* reaction RuCp2* → Ru(Cp)* + (Cp)* on Ru(0001) precovered with 3.8 CO per nm², in-plane cell area 1.59 nm²: RPBE//rev-vdW-DF2 (remark: any barrier to entering the layer is left out; the saddle is mainly another motion than the bond's breaking) apparent activation energy relative to the gas-phase reactant 1.94 eV
* boron outdiffusion at the molybdenum (100) surface, 1.3 B/nm², subsurface (≤ 2.15 Å deep) → surface, most stable site of each: r²SCAN+rVV10 on rescaled rev-vdW-DF2 geometries (remark: not checked against measurements; a host atom moved far off its site; metastable, as a structure with a displaced host atom lies lower; the saddle leads to a state with a displaced host atom) overall activation energy (no ZPE) 0.57 eV
* TiSi (Pnma), W on Ti's site, rich limits set by the pure elements or spontaneous vacancies, ignoring other compounds: RPBE on r²SCAN geometries (remark: not checked against measurements) dissolution energy of W from bulk W (Ti-rich) 1.46 eV, dissolution energy of W from bulk W (Si-rich) -0.02 eV
* amorphous In-Ga-Zn-O (In:Ga:Zn = 3:2:1), In atom (with a share of the trapped electrons; neighbours O at 2.15, 2.21, 2.28 and 2.58 Å; nearest metal In at 2.79 Å; 4.69 Å from the defect) at interstitial H (charge -1; as a hydroxyl; nearest metals Ga at 2.4 Å, In at 2.8 Å, In at 3.0 Å, In at 3.2 Å and Ga at 3.2 Å): r2SCAN meta-GGA (remark: a learned potential made the glass; it may ionize in a larger cell; metals trap two of the electrons, and in HSE06 such forms are almost never as stable as charge +1; includes a lasting rearrangement of the glass) defect-induced increase in the s-electron population of the atom's sphere 0.16